Crystal	Symmetry	Functional	Result
Ge7Te8	Fm-3m	r²SCAN	ρ_calc 6.24 g cm⁻³; energy relative to competing phases 79 meV/atom; cohesive energy 3.00 eV/atom; total density of states (TDOS) at EF 0.37 per eV per atom
TaGaSi	Cmcm	r2SCAN+D4	ρ_calc 10.21 g cm⁻³; energy relative to competing phases 34 meV/atom; total density of states (TDOS) at EF 0.21 per eV per atom
Pd2Be3B	R-3m	LDA	ρ_calc 7.56 g cm⁻³; energy relative to competing phases 182 meV/atom; total density of states (TDOS) at EF 0.23 per eV per atom
ZnHfN2	R-3m	r²SCAN	ρ_calc 8.19 g cm⁻³; energy relative to competing phases 102 meV/atom; cohesive energy 5.44 eV/atom